Within r2SCAN meta-GGA, F replacing N at the metal-centered coherent twin boundary (cations on the twin plane), (111), in ZrN (space group Fm-3m) (remark: not checked against measurements; the reference site may not be converged) is found to have a segregation energy at the site closest to the fault plane (negative = bound) of 0.048 eV, a ΔE_seg (most favorable site near the fault, negative = segregation favored) of 0.018 eV and a Δγ per 1% of sites (dilute random solution estimate) of 5.4 mJ/m².

Within PBEsol on r2SCAN geometries, Be replacing Re at the I2 fault, (0001) plane, in Re (space group P63/mmc) (remark: not checked against measurements; the reference site may not be converged) is found to have a segregation energy at the site closest to the fault plane (negative = bound) of 0.203 eV and a ΔE_seg (most favorable site near the fault, negative = segregation favored) of 0.034 eV.

Within rev-vdW-DF2, Mo in place of one Al atom 2.9 Å below the Al-terminated NiAl(100) surface (remark: this method missed its lab check on pure metals) is found to have a solute segregation energy (zero at the corresponding site 5.7 Å deep, negative where this site is more stable) of -0.23 eV.

Within RPBE on rescaled rev-vdW-DF2 geometries, Al substituting for one N atom 2.1 Å below the (100) surface of TiN (remark: the same calculation in rev-vdW-DF2 missed its lab check on pure metals; metastable, as a structure with a displaced host atom lies over 1 eV lower; reference state: run without spin, though it may be magnetic) is found to have a solute segregation energy (zero at the corresponding site 4.3 Å deep, negative where this site is more stable) of -0.37 eV.